Relaxed structures from a DFT study of the reaction Si-C + HCl → Si-Cl + H-C of one molecule with one Si-C bond in hydrogenated amorphous silicon carbide (SiC:H) with 42% H (modelled as Si40C44H60)

They can include metastable forms, forms that only their symmetry keeps from distorting, and reference structures, such as a clean host or a free molecule. Many lattices were held, and may come from another functional. Learned potentials proposed many of the starting structures, and made any amorphous part.

A cell of the film with the gas or its products, at a minimum along the reaction's path (44 C, 1 Cl, 61 H and 40 Si atoms), relaxed in r2SCAN+rVV10:
146
Lattice="11.4474 0.0899 0.2457 0.0923 10.924 -0.1013 0.2457 -0.1011 11.2469" pbc="T T T"
C 1.941 2.431 0.045
Si 3.074 0.927 0.186
H 2.784 9.447 0.378
H 6.248 9.39 0.356
C 2.149 10.345 0.401
C 3.356 5.372 0.452
H 5.418 0.625 0.914
C 9.439 5.046 0.915
Si 5.125 5.84 0.943
C 8.611 8.064 0.941
C 10.595 2.033 0.954
H 7.334 2.753 1.006
Si 10.463 8.668 0.999
H 10.428 5.441 1.187
H 4.83 7.255 1.235
C 4.497 0.931 1.424
H 2.869 5.335 1.44
H 11.275 7.496 1.431
Si 9.536 0.542 1.484
Si 0.784 2.517 1.563
H 5.324 3.628 1.751
H 4.685 1.89 1.911
H 8.912 4.863 1.859
H 0.866 3.92 2.044
Si 1.219 10.404 2.012
H 4.315 0.191 2.213
H 6.992 9.85 2.155
C 10.794 10.127 2.164
H 7.244 0.546 2.334
C 5.565 4.564 2.278
H 6.655 4.537 2.417
H 2.053 8.125 2.441
H 5.505 7.999 2.571
Si 7.725 8.673 2.637
H 7.859 2.079 2.729
C 8.131 1.018 2.769
C 1.325 1.219 2.803
H 6.508 6.594 2.813
H 3.229 9.355 2.885
H 2.383 1.395 3.041
C 2.168 9.085 2.963
H 9.432 2.314 3.171
C 6.31 7.599 3.188
Cl 10.1 3.385 3.463
H 8.69 6.194 3.606
H 10.823 7.928 3.577
H 0.787 1.337 3.748
H 3.352 5.089 3.695
H 4.417 1.976 3.937
Si 4.704 4.501 3.942
Si 10.483 9.339 3.872
H 7.747 3.515 4.04
H 11.181 5.045 3.963
H 1.957 8.921 4.018
C 8.662 9.367 4.168
H 0.953 6.997 4.268
Si 8.23 0.382 4.569
H 5.049 9.874 4.591
H 10.568 1.338 4.687
C 4.545 2.759 4.69
C 8.789 6.265 4.699
Si 5.557 7.334 4.882
H 4.148 7.825 4.926
C 7.638 3.481 5.126
C 5.583 5.534 5.238
Si 10.577 5.623 5.181
C 0.517 6.705 5.22
H 0.887 10.076 5.215
C 9.759 1.298 5.416
H 1.96 2.116 5.399
Si 8.426 7.96 5.455
Si 7.418 5.261 5.558
C 11.328 9.737 5.566
Si 6.119 2.499 5.657
H 2.669 5.111 5.673
C 6.702 0.701 5.762
H 1.244 6.097 5.757
Si 5.823 9.971 5.866
Si 3.173 2.702 6.028
Si 9.185 2.998 6.063
C 6.651 8.2 6.121
H 8.13 9.926 6.304
C 3.043 4.496 6.492
Si 11.37 8.135 6.553
Si 10.314 10.93 6.564
C 10.277 4.546 6.716
Si 4.799 4.965 6.873
C 9.572 7.757 6.976
C 8.671 10.364 7.128
H 0.851 2.743 7.265
C 5.727 3.357 7.33
H 4.267 8.868 7.323
H 2.426 4.662 7.374
C 7.619 5.658 7.435
C 4.791 9.826 7.399
Si 7.506 0.904 7.468
H 4.034 10.59 7.532
H 1.665 6.979 7.556
C 3.394 1.854 7.743
C 8.461 2.518 7.652
Si 9.374 6.042 7.744
H 2.879 0.895 7.824
Si 6.563 7.237 7.823
C 0.962 7.77 7.836
H 4.004 7.025 7.969
Si 7.293 3.934 8.121
Si 11.448 3.907 8.073
C 4.893 6.398 8.108
H 1.577 8.638 8.095
H 0.362 0.589 8.226
Si 8.838 8.946 8.227
H 2.741 2.529 8.324
H 0.825 4.965 8.262
C 10.764 0.375 8.401
Si 5.069 2.166 8.623
Si 9.658 1.835 8.874
Si 5.863 9.923 8.943
C 6.426 0.778 9.001
H 2.074 10.104 8.96
H 4.821 6.006 9.131
C 7.233 8.565 9.12
H 2.71 4.259 9.402
C 9.906 6.323 9.593
C 10.835 3.037 9.692
Si 11.553 7.395 9.677
Si 10.159 10.063 9.657
H 10.391 5.367 9.852
H 3.893 0.641 10.081
H 4.969 9.638 10.091
Si 7.932 1.155 10.237
H 1.036 6.442 10.219
H 6.553 6.364 10.187
Si 1.275 10.254 10.206
C 5.028 3.089 10.268
Si 6.767 3.945 10.34
Si 0.555 1.702 10.432
C 11.387 9.035 10.567
Si 3.305 3.752 10.667
H 5.21 2.302 11.01
C 6.877 5.709 11.007
Si 7.827 9.063 10.998
C 8.905 10.663 11.016
C 7.942 2.76 11.22
H 3.14 6.127 11.191
Si 9.802 3.274 11.331
Si 8.742 6.276 11.255

A cell of the film after the reaction (44 C, 1 Cl, 61 H and 40 Si atoms), relaxed in r2SCAN+rVV10:
146
Lattice="11.4474 0.0899 0.2457 0.0923 10.924 -0.1013 0.2457 -0.1011 11.2469" pbc="T T T"
Si 3.14 1.004 0.148
H 6.385 9.375 0.401
H 2.894 9.549 0.381
C 2.216 10.416 0.372
C 3.49 5.452 0.479
C 10.864 1.989 0.669
C 9.703 5.024 0.887
H 5.445 0.69 0.951
H 7.537 2.838 1.002
H 10.708 5.453 1.004
Si 5.268 5.891 0.971
C 8.756 8.036 0.953
Si 10.595 8.677 0.958
H 5.015 7.324 1.202
Si 9.842 0.608 1.297
C 4.503 1.004 1.411
H 11.465 7.554 1.402
Si 0.86 2.53 1.461
H 3.003 5.396 1.466
H 5.476 3.688 1.8
H 4.672 1.958 1.91
H 9.336 4.813 1.902
H 7.327 9.917 2.001
Si 1.298 10.452 1.993
H 0.665 3.874 2.071
C 10.87 10.165 2.115
H 4.273 0.266 2.186
H 7.134 0.721 2.261
C 5.663 4.631 2.34
H 2.192 8.189 2.353
H 6.746 4.629 2.53
H 5.48 8.257 2.647
Si 7.815 8.705 2.634
Cl 9.155 2.097 2.677
C 1.352 1.273 2.77
H 6.378 6.775 2.786
C 2.239 9.121 2.933
H 3.293 9.427 2.949
H 2.381 1.479 3.092
C 6.282 7.774 3.211
C 6.83 0.859 3.289
H 6.531 1.904 3.38
H 5.941 0.243 3.468
H 10.717 7.991 3.481
H 8.538 6.226 3.588
H 0.727 1.42 3.659
H 3.374 5.098 3.692
Si 10.458 9.408 3.824
H 4.42 2.027 4.003
Si 4.735 4.544 3.976
H 10.572 4.454 3.993
H 0.76 6.906 3.99
H 1.959 8.891 3.958
H 7.805 3.505 4.065
C 8.651 9.421 4.197
H 10.407 1.383 4.578
Si 8.001 0.381 4.685
C 4.575 2.813 4.747
C 8.691 6.301 4.675
H 4.903 9.966 4.828
Si 5.555 7.41 4.922
C 0.381 6.561 4.953
H 4.136 7.873 4.966
C 7.651 3.515 5.148
Si 10.402 5.476 5.07
H 0.905 10.042 5.166
C 5.572 5.6 5.275
C 9.681 1.318 5.386
H 2.026 2.136 5.435
H 1.172 5.976 5.431
Si 8.401 7.997 5.463
C 11.338 9.718 5.497
Si 7.387 5.291 5.577
Si 6.128 2.528 5.742
H 2.695 5.186 5.748
C 6.62 0.721 6.005
Si 3.213 2.76 6.078
Si 9.163 3.003 6.098
Si 5.75 10.012 6.057
C 6.637 8.258 6.184
Si 11.348 8.038 6.386
H 8.092 9.942 6.38
Si 10.324 10.93 6.507
C 3.072 4.55 6.551
C 10.236 4.566 6.707
Si 4.824 5.019 6.929
C 9.583 7.755 6.944
H 0.893 2.818 7.096
C 8.706 10.38 7.153
C 5.763 3.415 7.384
H 2.466 4.704 7.44
C 7.637 5.694 7.448
H 1.698 6.922 7.409
Si 7.539 0.908 7.589
C 0.984 7.72 7.648
H 4.288 8.845 7.581
C 4.794 9.812 7.622
C 8.483 2.529 7.698
Si 9.398 6.052 7.732
H 2.956 0.932 7.835
C 3.458 1.899 7.787
H 1.591 8.617 7.825
H 4.031 10.559 7.804
Si 6.597 7.269 7.872
Si 11.496 3.958 7.952
H 0.433 0.577 8.129
Si 7.341 3.978 8.147
H 0.857 5.027 8.133
H 4.036 7.033 8.139
C 4.943 6.421 8.196
Si 8.904 8.95 8.23
C 10.83 0.378 8.334
H 2.796 2.554 8.382
Si 5.143 2.203 8.683
Si 9.756 1.851 8.845
H 2.284 9.925 8.923
C 6.503 0.797 9.127
Si 5.946 9.942 9.093
H 4.943 5.982 9.202
C 7.322 8.578 9.172
H 2.889 4.369 9.4
C 10.975 3.077 9.556
C 9.993 6.333 9.57
Si 11.641 7.416 9.565
Si 10.262 10.083 9.618
H 10.511 5.382 9.788
H 3.954 0.686 10.045
H 1.17 6.479 10.071
Si 1.444 10.248 10.102
Si 0.805 1.768 10.215
H 6.734 6.396 10.246
Si 8.048 1.188 10.27
C 5.155 3.143 10.315
H 5.111 9.667 10.288
Si 6.897 3.977 10.362
C 11.51 9.052 10.499
Si 3.456 3.851 10.673
Si 7.959 9.051 11.035
C 9.018 10.688 11.036
H 5.306 2.37 11.077
C 7.033 5.716 11.058
C 2.321 2.444 11.247
C 8.102 2.808 11.201
Si 9.991 3.277 11.232
H 3.282 6.218 11.228
Si 8.905 6.248 11.288

A cell of the film with the gas or its products, at a minimum along the reaction's path (44 C, 1 Cl, 61 H and 40 Si atoms), relaxed in r2SCAN+rVV10:
146
Lattice="11.4474 0.0899 0.2457 0.0923 10.924 -0.1013 0.2457 -0.1011 11.2469" pbc="T T T"
C 1.872 2.469 0.077
Si 3.002 0.954 0.245
H 6.193 9.452 0.325
C 3.428 5.264 0.407
H 2.735 9.474 0.508
C 2.093 10.367 0.493
Si 5.153 5.795 0.916
C 8.517 8.075 0.935
H 5.327 0.567 0.962
C 10.524 2.049 0.998
H 7.294 2.707 0.997
C 9.422 5.013 0.963
Si 10.368 8.676 0.973
H 10.434 5.392 1.16
H 4.834 7.206 1.195
H 11.013 7.413 1.346
H 2.984 5.096 1.396
Si 9.51 0.54 1.521
C 4.438 0.975 1.461
Si 0.67 2.622 1.567
H 5.443 3.61 1.745
H 4.693 1.959 1.855
H 8.974 4.806 1.948
H 0.583 4.021 2.055
Cl 1.779 6.972 2.053
Si 1.192 10.527 2.108
H 7.03 9.972 2.166
C 10.79 10.104 2.185
H 4.23 0.318 2.312
C 5.615 4.558 2.277
H 7.209 1.042 2.362
H 6.697 4.584 2.458
H 0.725 7.484 2.62
H 5.404 8.083 2.577
Si 7.663 8.721 2.624
C 8.209 1.108 2.804
C 1.215 1.385 2.814
H 6.416 6.676 2.754
H 3.229 9.37 2.844
H 8.434 2.174 2.922
H 2.273 1.563 3.051
C 6.222 7.666 3.168
C 2.322 9.672 3.377
H 3.337 5.014 3.639
H 8.595 6.157 3.593
H 10.829 7.888 3.562
H 0.694 1.489 3.769
H 4.417 1.947 3.897
Si 4.697 4.467 3.909
H 1.985 8.787 3.91
Si 10.453 9.309 3.866
H 7.851 3.506 4.006
H 10.621 4.385 4.089
H 2.611 10.416 4.129
C 8.64 9.327 4.163
H 0.976 6.75 4.308
Si 8.233 0.374 4.548
H 10.514 1.425 4.571
H 5.047 9.844 4.559
C 4.549 2.724 4.655
C 8.711 6.231 4.684
Si 5.507 7.325 4.869
H 4.095 7.805 4.955
C 7.669 3.473 5.086
Si 10.409 5.415 5.158
C 5.541 5.515 5.214
C 0.385 6.472 5.173
H 0.878 9.917 5.216
C 9.78 1.312 5.372
H 1.961 2.064 5.372
Si 8.38 7.92 5.448
Si 7.364 5.236 5.547
Si 6.129 2.469 5.606
H 2.644 5.076 5.638
C 11.3 9.637 5.554
C 6.697 0.672 5.734
H 1.041 5.869 5.805
Si 5.805 9.947 5.838
Si 3.171 2.663 5.992
Si 9.161 2.966 6.093
C 6.614 8.174 6.109
H 8.146 9.905 6.26
C 3.014 4.455 6.456
Si 11.292 7.995 6.5
Si 10.338 10.908 6.53
C 10.196 4.506 6.793
Si 4.764 4.936 6.847
C 9.512 7.699 6.974
C 8.683 10.346 7.086
H 0.808 2.723 7.274
C 5.71 3.323 7.279
H 2.384 4.607 7.333
H 4.243 8.839 7.276
Si 7.487 0.857 7.445
C 7.565 5.627 7.429
C 4.758 9.802 7.361
H 3.991 10.555 7.493
C 8.418 2.468 7.65
H 1.656 6.956 7.55
C 3.379 1.814 7.706
H 2.852 0.862 7.788
Si 9.314 6.001 7.774
Si 6.519 7.212 7.809
C 0.904 7.718 7.783
H 3.956 6.985 7.97
H 1.464 8.637 7.999
Si 7.256 3.897 8.102
Si 11.404 3.877 8.101
C 4.852 6.364 8.094
H 0.352 0.581 8.239
Si 8.814 8.93 8.204
H 2.733 2.498 8.284
H 0.795 4.931 8.277
C 10.759 0.357 8.382
Si 5.059 2.119 8.57
Si 9.631 1.8 8.866
Si 5.818 9.896 8.913
C 6.405 0.733 8.973
H 2.063 10.072 9.039
H 4.795 5.965 9.116
C 7.198 8.555 9.097
H 2.702 4.216 9.353
C 9.87 6.296 9.623
Si 10.14 10.047 9.64
C 10.782 3.007 9.712
Si 11.524 7.37 9.666
H 10.363 5.34 9.873
H 3.797 0.649 10.131
H 4.904 9.622 10.05
Si 7.907 1.121 10.225
C 5.011 3.019 10.216
H 6.563 6.331 10.168
H 1.028 6.426 10.193
Si 6.74 3.901 10.317
Si 1.241 10.232 10.27
Si 0.497 1.695 10.473
Si 3.302 3.698 10.61
C 11.354 9.011 10.562
H 5.199 2.222 10.944
C 6.881 5.665 10.982
Si 7.771 9.069 10.981
C 8.891 10.644 11.013
C 7.898 2.723 11.211
H 3.151 6.029 11.235
Si 9.74 3.251 11.346
Si 8.715 6.251 11.291

A cell of the film after the reaction (44 C, 1 Cl, 61 H and 40 Si atoms), relaxed in r2SCAN+rVV10:
146
Lattice="11.4474 0.0899 0.2457 0.0923 10.924 -0.1013 0.2457 -0.1011 11.2469" pbc="T T T"
C 1.936 2.511 0.091
H 6.256 9.879 0.174
Si 3.091 1.025 0.279
C 3.446 5.304 0.458
C 2.195 10.443 0.522
H 2.871 9.577 0.551
Si 5.202 5.721 0.937
C 10.613 2.036 1.001
H 7.379 2.646 1.031
C 9.436 5.023 0.952
H 6.746 7.581 0.97
C 7.808 7.883 0.975
H 5.416 0.734 1.056
H 10.439 5.436 1.135
Si 11.139 8.708 1.086
H 4.994 7.159 1.199
H 10.057 7.747 1.265
H 2.922 5.257 1.423
Cl 1.297 7.413 1.422
Si 9.638 0.491 1.53
C 4.489 1.078 1.531
Si 0.739 2.653 1.578
H 5.625 3.576 1.84
H 9.008 4.807 1.945
H 4.67 2.065 1.956
H 0.608 4.06 2.039
C 10.984 10.161 2.245
Si 1.354 10.622 2.183
H 7.329 0.994 2.334
C 5.69 4.552 2.341
H 6.846 9.997 2.276
H 4.289 0.387 2.358
H 6.761 4.673 2.556
H 5.229 8.095 2.74
Si 7.503 8.744 2.712
C 8.315 1.067 2.804
H 3.355 9.362 2.832
C 1.342 1.479 2.866
H 8.537 2.135 2.909
H 6.274 6.718 2.896
H 2.383 1.723 3.112
C 6.066 7.699 3.319
C 2.442 9.636 3.374
H 10.727 7.856 3.502
H 8.578 6.136 3.602
H 3.379 5.019 3.669
H 0.791 1.579 3.805
H 2.025 8.704 3.755
Si 10.465 9.269 3.839
H 4.445 1.933 3.95
H 7.879 3.471 4.036
Si 4.736 4.458 3.96
H 10.583 4.324 4.091
H 0.786 6.813 4.054
C 8.637 9.329 4.15
H 2.743 10.253 4.229
Si 8.28 0.355 4.56
H 10.568 1.391 4.576
H 5.088 9.817 4.606
C 4.582 2.713 4.703
C 8.713 6.21 4.691
C 0.397 6.47 5.014
Si 5.464 7.312 5.016
C 7.703 3.448 5.117
Si 10.42 5.388 5.137
H 0.905 9.861 5.145
H 4.056 7.765 5.231
C 5.562 5.492 5.283
C 9.838 1.286 5.384
H 2.001 2.05 5.43
H 1.18 5.892 5.512
Si 8.401 7.902 5.453
C 11.325 9.597 5.522
Si 6.17 2.446 5.646
Si 7.389 5.214 5.581
H 2.704 5.077 5.71
C 6.752 0.652 5.762
Si 5.855 9.934 5.876
Si 3.21 2.651 6.046
Si 9.213 2.939 6.105
C 6.656 8.159 6.169
H 8.207 9.871 6.31
Si 11.33 7.947 6.432
C 3.058 4.44 6.524
Si 10.405 10.873 6.534
C 10.246 4.498 6.792
Si 4.812 4.904 6.916
C 9.556 7.674 6.96
C 8.756 10.325 7.123
H 0.856 2.715 7.282
C 5.763 3.288 7.323
H 4.275 8.855 7.307
H 2.422 4.59 7.394
C 4.802 9.81 7.386
Si 7.551 0.83 7.473
C 7.61 5.595 7.466
H 1.676 6.87 7.494
H 4.048 10.574 7.512
C 8.494 2.43 7.672
C 0.946 7.66 7.713
H 2.888 0.851 7.831
C 3.422 1.798 7.755
Si 9.359 5.986 7.775
Si 6.579 7.197 7.861
H 1.534 8.57 7.898
H 4.012 6.982 7.975
Si 7.323 3.849 8.128
Si 11.449 3.87 8.103
C 4.9 6.357 8.139
H 0.444 0.553 8.231
Si 8.901 8.898 8.23
H 2.785 2.484 8.341
H 0.828 4.924 8.294
C 10.854 0.312 8.392
Si 5.108 2.09 8.613
Si 9.717 1.751 8.881
Si 5.861 9.882 8.932
C 6.474 0.706 9.009
H 2.304 10.116 9.023
C 7.257 8.559 9.117
H 4.808 5.987 9.167
H 2.777 4.257 9.38
C 9.893 6.321 9.634
Si 11.593 7.348 9.623
C 10.841 2.993 9.715
Si 10.283 9.977 9.681
H 10.384 5.371 9.91
H 4.916 9.575 10.036
H 6.532 6.177 10.128
H 1.077 6.336 10.082
H 3.899 0.675 10.179
C 5.044 2.999 10.249
Si 1.436 10.285 10.219
Si 8.012 1.047 10.259
Si 6.787 3.791 10.326
Si 0.588 1.714 10.472
C 11.606 9.005 10.547
Si 3.353 3.735 10.645
C 6.876 5.526 10.943
H 5.215 2.208 10.986
Si 7.755 9.122 10.97
C 9.049 10.555 11.041
C 7.971 2.65 11.24
H 3.274 6.082 11.202
Si 8.649 6.208 11.273
Si 9.801 3.233 11.354

A cell of the film after the gas was taken out (44 C, 60 H and 40 Si atoms), relaxed in r2SCAN+rVV10:
144
Lattice="11.4474 0.0899 0.2457 0.0923 10.924 -0.1013 0.2457 -0.1011 11.2469" pbc="T T T"
C 1.891 2.47 0.149
Si 3.025 0.952 0.245
H 6.247 9.378 0.354
H 2.776 9.468 0.38
C 2.119 10.349 0.416
C 3.343 5.395 0.451
Si 5.111 5.854 0.947
H 5.34 0.507 0.959
C 10.551 2.042 1.032
H 7.307 2.725 1.027
C 9.445 5.025 0.984
C 8.596 8.065 0.954
Si 10.457 8.654 0.976
H 10.452 5.418 1.182
H 4.83 7.274 1.224
H 2.843 5.392 1.433
H 11.28 7.484 1.397
Si 9.518 0.534 1.521
C 4.457 0.914 1.469
Si 0.706 2.515 1.66
H 5.317 3.651 1.761
H 4.733 1.877 1.903
H 8.993 4.831 1.97
Si 1.204 10.393 2.033
H 7.071 9.978 2.137
C 10.786 10.103 2.153
H 4.232 0.228 2.295
H 0.642 3.873 2.267
C 5.541 4.589 2.293
H 7.219 1.054 2.363
H 6.628 4.571 2.45
H 3.029 8.801 2.483
H 5.433 8.128 2.595
Si 7.698 8.738 2.632
C 8.218 1.123 2.806
H 6.422 6.701 2.757
C 1.278 1.199 2.85
H 8.445 2.191 2.913
H 2.333 1.391 3.088
C 2.185 9.163 3.082
C 6.246 7.692 3.178
H 1.639 8.279 3.415
H 10.707 7.889 3.526
H 8.571 6.17 3.604
H 3.303 5.076 3.7
H 0.752 1.26 3.808
Si 10.439 9.309 3.84
H 4.392 1.99 3.937
Si 4.666 4.51 3.947
H 7.835 3.523 4.029
H 2.607 9.636 3.975
H 10.546 4.362 4.107
H 0.747 6.806 4.061
C 8.632 9.377 4.176
Si 8.231 0.406 4.557
H 10.508 1.483 4.566
H 5.019 9.892 4.601
C 4.531 2.768 4.694
C 8.689 6.256 4.694
Si 5.517 7.358 4.881
H 4.105 7.839 4.944
C 0.36 6.498 5.031
C 7.659 3.499 5.11
Si 10.382 5.423 5.154
C 5.532 5.55 5.24
H 0.902 9.92 5.151
C 9.784 1.349 5.375
H 1.946 2.126 5.404
Si 8.379 7.954 5.448
H 1.138 5.925 5.537
C 11.317 9.657 5.518
Si 6.119 2.505 5.639
Si 7.354 5.262 5.566
H 2.639 5.132 5.712
C 6.695 0.71 5.755
Si 5.805 9.986 5.868
Si 3.159 2.709 6.036
Si 9.161 2.995 6.108
C 6.616 8.211 6.123
H 8.149 9.944 6.265
Si 11.304 7.995 6.434
C 3.014 4.499 6.517
Si 10.358 10.932 6.516
C 10.205 4.538 6.806
Si 4.769 4.976 6.884
C 9.528 7.723 6.958
C 8.696 10.382 7.086
H 0.803 2.743 7.287
C 5.71 3.361 7.319
H 4.251 8.88 7.319
H 2.397 4.645 7.403
C 7.568 5.657 7.445
C 4.773 9.839 7.403
Si 7.496 0.894 7.464
H 1.627 6.877 7.499
H 4.015 10.598 7.545
C 3.374 1.857 7.749
C 8.428 2.504 7.674
C 0.909 7.675 7.721
H 2.858 0.899 7.827
Si 9.321 6.029 7.773
Si 6.533 7.248 7.826
H 1.511 8.573 7.919
H 3.968 7.028 8.005
Si 7.262 3.931 8.135
Si 11.408 3.9 8.119
C 4.865 6.407 8.124
H 0.36 0.618 8.239
Si 8.838 8.958 8.192
H 2.722 2.531 8.332
H 0.799 4.946 8.305
C 10.771 0.384 8.376
Si 5.053 2.169 8.62
Si 9.644 1.821 8.883
Si 5.849 9.929 8.944
C 6.414 0.776 9.001
H 2.05 10.101 8.958
H 4.815 6.008 9.147
C 7.231 8.58 9.104
H 2.661 4.228 9.438
C 9.873 6.309 9.623
Si 11.532 7.379 9.625
Si 10.156 10.065 9.638
C 10.798 3.022 9.74
H 10.366 5.351 9.866
H 3.824 0.698 10.126
H 1.044 6.439 10.147
H 4.953 9.649 10.095
Si 7.92 1.144 10.245
H 6.573 6.358 10.199
Si 1.256 10.252 10.209
C 4.999 3.082 10.278
Si 6.746 3.935 10.36
Si 0.518 1.718 10.504
C 11.381 9.015 10.534
Si 3.277 3.754 10.705
H 5.191 2.28 11.003
C 6.871 5.699 11.027
Si 7.827 9.059 10.991
C 8.906 10.655 11.017
C 7.914 2.745 11.242
H 3.145 6.141 11.159
Si 8.732 6.26 11.311
Si 9.767 3.26 11.383

A cell of the film with the gas or its products, at a minimum along the reaction's path (44 C, 1 Cl, 61 H and 40 Si atoms), relaxed in r2SCAN+rVV10:
146
Lattice="11.5108 0.0147 0.3365 0.017 11.3964 0.351 0.337 0.3487 11.2962" pbc="T T T"
H 0.642 6.413 0.245
C 2.83 0.727 0.263
H 7.371 1.169 0.337
Si 1.061 1.401 0.416
H 10.156 3.752 0.42
H 6.598 7.98 0.506
C 4.274 3.6 0.642
H 8.903 6.125 0.582
C 7.978 0.424 0.899
H 3.376 4.152 0.937
Si 10.314 8.014 0.941
C 11.097 0.262 0.986
H 5.312 10.094 1.078
Si 9.552 1.414 1.212
H 6.918 5.295 1.38
H 4.834 3.33 1.543
C 9.406 6.505 1.48
H 10.158 5.745 1.747
Si 1.645 8.866 1.674
C 0.993 2.465 1.968
H 1.725 3.285 2
C 5.213 10.453 2.11
H 1.874 5.651 2.174
H 4.673 6.627 2.24
Si 3.533 11.373 2.23
Si 6.687 0.101 2.268
H 11.516 2.937 2.436
C 7.135 5.139 2.445
H 6.676 8.41 2.352
C 11.197 8.848 2.414
H 6.171 1.492 2.474
H 7.718 4.208 2.499
H 9.585 1.923 2.615
Si 2.275 6.995 2.673
H 8.263 8.943 2.759
Si 10.984 10.625 2.849
H 6.184 4.967 2.942
Si 8.26 6.588 2.911
C 2.727 9.81 2.901
H 3.722 2.208 3.042
C 4.145 7.141 3.059
C 7.454 8.271 3.11
C 3.306 1.215 3.247
Si 4.394 9.058 3.178
H 9.604 10.795 3.354
Si 1.458 1.416 3.517
H 11.368 4.902 3.788
C 0.608 11.113 3.996
H 3.8 0.837 4.15
C 1.204 7.667 4.16
Si 10.847 8.035 4.185
H 4.1 4.773 4.272
H 1.867 5.013 4.272
C 7.254 10.964 4.345
C 9.358 6.594 4.431
Si 1.774 9.636 4.471
H 8.289 11.279 4.488
H 0.579 3.364 4.612
H 6.626 0.187 4.671
H 8.505 3.656 4.738
Si 4.497 6.192 4.667
Si 6.901 9.153 4.703
H 6.461 4.798 4.843
Si 10.425 5.184 4.912
C 5.051 9.177 4.917
C 1.187 2.557 5.029
H 9.969 2.704 4.988
H 9.758 0.372 5.06
H 2.178 3.013 5.172
H 4.566 3.646 5.155
Si 1.569 6.15 5.171
C 9.453 3.62 5.293
C 6.257 5.762 5.32
H 4.801 8.209 5.379
H 4.49 0.243 5.749
Si 10.984 10.984 5.744
Si 7.962 6.541 5.783
C 10.57 9.105 5.754
Cl 5.052 2.726 5.961
C 3.173 6.549 6.04
H 5.958 5.458 6.336
C 7.548 8.274 6.259
Si 4.374 10.188 6.327
C 11.459 5.866 6.376
C 2.491 9.749 6.371
H 8.237 11.425 6.508
Si 0.566 2.082 6.753
H 3.412 5.809 6.821
Si 9.054 9.1 6.883
C 11.525 0.294 7.041
Si 11.37 7.726 6.968
Si 2.295 7.981 6.99
Si 9.143 3.721 7.125
C 8.402 5.478 7.354
C 8.454 10.847 7.41
H 5.379 7.08 7.496
H 8.105 2.764 7.608
Si 0.243 4.858 7.585
H 1.698 4.549 7.681
H 7.391 5.185 7.694
Si 6.365 8.165 7.716
C 5.473 9.794 7.845
Si 1.517 10.736 7.832
H 3.778 0.38 7.887
H 6.364 0.987 7.937
C 10.777 3.288 7.986
C 9.985 8.018 8.209
C 2.836 0.283 8.444
Si 6.863 10.978 8.407
Si 9.959 11.341 8.396
H 4.331 3.332 8.511
Si 2.153 2.035 8.559
Si 8.853 6.656 8.749
H 4.835 9.768 8.74
C 2.706 7.73 8.795
H 2.551 6.658 8.986
H 3.774 7.916 8.965
H 11.493 5.722 9.109
C 3.514 3.155 9.219
C 7.306 7.585 9.266
Si 10.401 9.373 9.418
C 0.636 10.001 9.383
H 3.065 4.132 9.455
C 9.908 0.823 9.653
Si 10.655 2.548 9.746
H 6.619 6.864 9.74
C 0.885 1.966 9.898
H 9.335 5.879 9.926
Si 1.679 8.643 10.07
C 7.223 10.586 10.183
H 4.781 10.933 10.425
H 5.569 1.851 10.529
H 11.474 6.934 10.462
Si 7.691 8.831 10.622
Si 3.337 11.144 10.571
H 6.367 10.959 10.746
Si 11.573 11.642 10.75
Si 4.244 2.476 10.837
C 0.494 7.503 10.891
Si 8.772 11.162 11.03
C 9.486 9.34 11.082
H 8.873 3.607 11.196
C 9.911 3.264 11.309
C 2.752 9.508 11.283
H 5.24 4.636 11.355
H 3.686 8.938 11.454
